DFT results

LAK on r2SCAN geometries run on reduced-density amorphous InGaZnO4 (ρ = 5.24 g cm⁻³), O atom (bonded to 3 In and 1 Ga; to 2 In and 1 Ga without the defect; 2.63 Å from the defect) at an O vacancy holding one H (charge -1; as H on metal; the missing O was bonded to 2 In and 1 Ga; nearest metals Ga at 1.8 Å, In at 2.2 Å, In at 2.5 Å, Ga at 3.2 Å and In at 3.5 Å) (remark: such values missed their lab check; a learned potential made the glass; metals trap two of the electrons, and in HSE06 such forms are almost never as stable as charge +1; includes a lasting rearrangement of the glass) finished: C_Q(¹⁷O) = 3.15 MHz